We ran mTASK on AlBr5Cs2 (space group P4/mmm, No. 123) and found that its average electron effective mass is 0.77 m₀.
We ran DFT (r2SCAN) on LiNOSi (space group R3m, No. 160) and found that its average electron effective mass is 0.47 m₀.
When Al2BGaSb4 (space group Pm, No. 6) is calculated with hybrid DFT (HSE06), the average electron effective mass is 0.21 m₀.
We ran mBEEF on Cl2HfI4Rb2 (space group C2/m, No. 12) (remark: doubtful) and found that its average electron effective mass is 1.80 m₀.
We ran PBEsol+D3(BJ) on Mg6O8Pb (space group Fm-3m, No. 225) and found that its average electron effective mass is 0.34 m₀.
When titanium orthosilicate (TiSiO4) (space group I-4, No. 82) is calculated with WC (remark: doubtful), the average electron effective mass is 3.48 m₀.
We ran r²SCAN+SOC on ClS2SbSr (space group C2/m, No. 12) (remark: doubtful) and found that its average electron effective mass is 0.43 m₀.
We ran DFT (r2SCAN) on AlAs2Ga4P3 (space group R3m, No. 160) (remark: doubtful) and found that its average electron effective mass is 0.20 m₀.